First-principles data

formula  space group  method  result
CuPSe3Tl  No. 14  r²SCAN shifted to the HSE06 gap  long-wavelength refractive index 2.79; high-frequency dielectric constant 7.77; n(589 nm) 3.13; optical anisotropy Δn in the long-wavelength limit 0.155; refractive-index anisotropy at 589 nm 0.190; threshold energy for direct absorption of 1 per micrometer 2.59 eV
MgNa2O8P2Sr  No. 15  r²SCAN shifted to the HSE06 gap  long-wavelength refractive index 1.61; high-frequency dielectric constant 2.60; n(589 nm) 1.62; optical anisotropy Δn in the long-wavelength limit 0.009; refractive-index anisotropy at 589 nm 0.009; Abbe number 81
CsF5Si  No. 44  r²SCAN shifted to the HSE06 gap  long-wavelength refractive index 1.32; high-frequency dielectric constant 1.74; n(589 nm) 1.32; optical anisotropy Δn in the long-wavelength limit 0.009; refractive-index anisotropy at 589 nm 0.009; Abbe number 110
CeNa2ScSe4  No. 10  r²SCAN+rVV10 shifted to the HSE06 gap  long-wavelength refractive index 2.24; high-frequency dielectric constant 5.00; n(589 nm) 2.34; optical anisotropy Δn in the long-wavelength limit 0.143; refractive-index anisotropy at 589 nm 0.183; threshold energy for direct absorption of 1 per micrometer 2.56 eV
F6Ge2Sr  No. 15  r²SCAN shifted to the HSE06 gap  long-wavelength refractive index 1.55; high-frequency dielectric constant 2.40; n(589 nm) 1.57; optical anisotropy Δn in the long-wavelength limit 0.070; refractive-index anisotropy at 589 nm 0.084; Abbe number 32
Al2Cl8GaRb  No. 148  r²SCAN+rVV10 shifted to the HSE06 gap  long-wavelength refractive index 1.71; high-frequency dielectric constant 2.94; n(589 nm) 1.74; optical anisotropy Δn in the long-wavelength limit 0.005; refractive-index anisotropy at 589 nm 0.005; Abbe number 34
CsMgAs  P4/nmm  r²SCAN+rVV10 shifted to the HSE06 gap  long-wavelength refractive index 2.56; high-frequency dielectric constant 6.55; n(589 nm) 2.89; optical anisotropy Δn in the long-wavelength limit 0.049; refractive-index anisotropy at 589 nm 0.131; threshold energy for direct absorption of 1 per micrometer 2.08 eV
CuCm2(SO4)2(TeO3)2  No. 2  r²SCAN shifted to the HSE06 gap  long-wavelength refractive index 1.81; high-frequency dielectric constant 3.26; n(589 nm) 1.83; optical anisotropy Δn in the long-wavelength limit 0.082; refractive-index anisotropy at 589 nm 0.091; Abbe number 53
CaCuO3Sr  No. 12  r²SCAN shifted to the HSE06 gap  long-wavelength refractive index 2.12; high-frequency dielectric constant 4.48; n(589 nm) 2.25; optical anisotropy Δn in the long-wavelength limit 0.610; refractive-index anisotropy at 589 nm 0.856; threshold energy for direct absorption of 1 per micrometer 3.50 eV
RbTl2AlF6  R-3m  r²SCAN shifted to the HSE06 gap  long-wavelength refractive index 1.64; high-frequency dielectric constant 2.68; n(589 nm) 1.66; optical anisotropy Δn in the long-wavelength limit 0.011; refractive-index anisotropy at 589 nm 0.011; Abbe number 37
BiNbO6Sr2  No. 201  r²SCAN shifted to the HSE06 gap + SOC  long-wavelength refractive index 2.27; high-frequency dielectric constant 5.16; n(589 nm) 2.40; threshold energy for direct absorption of 1 per micrometer 2.82 eV; calculated absorption onset relative to the band gap 0.12 eV; threshold energy for direct absorption of 10 per micrometer 3.29 eV
Cl3Mn8O10  No. 1  r²SCAN+U shifted to the HSE06 gap  long-wavelength refractive index 2.11; high-frequency dielectric constant 4.45; n(589 nm) 2.21; optical anisotropy Δn in the long-wavelength limit 0.027; refractive-index anisotropy at 589 nm 0.053; threshold energy for direct absorption of 1 per micrometer 2.52 eV